r2SCAN meta-GGA gives BaRhPdSn₂ in P4/nmm, no. 129 a mean Bader basin volume (Ba) of 25.7 Å³, a mean Bader basin volume (Rh) of 22.7 Å³, a mean Bader basin volume (Pd) of 24.3 Å³ and a mean Bader basin volume (Sn) of 23.4 Å³. r2SCAN meta-GGA gives SrPd4GaSn2 in R-3m a mean Bader basin volume (Sr) of 20.2 Å³, a mean Bader basin volume (Pd) of 21.2 Å³, a mean Bader basin volume (Ga) of 12.0 Å³ and a mean Bader basin volume (Sn) of 22.4 Å³.